First-principles data

1. SiO2(101) (α-cristobalite, 4.9 single silanols/nm²), band of the umbrella of CH3 bonded to Ga (2 modes per cell) at the reacting site after the step O-H* + GaMe3 → O-GaMe2* + CH4, supercell cross-section 1.6 nm²: r²SCAN+rVV10 (remark: not checked against measurements; the product may have lower forms) infrared band strength per cell for out-of-plane polarisation 4.8 km/mol
2. unpassivated Si(100) reconstructed into asymmetric dimers with p(2×2) periodicity, band of the Si-Si stretch of Si bonded to three C and Si (mixed with the motion of the slab's own bonds; one mode per cell) at the reacting site after the step SiMe3Cl → SiMe3* + Cl*, supercell cross-section 1.2 nm²: GGA-PBEsol (remark: not checked against measurements; the product may have lower forms) infrared band strength per cell for out-of-plane polarisation 0.3 km/mol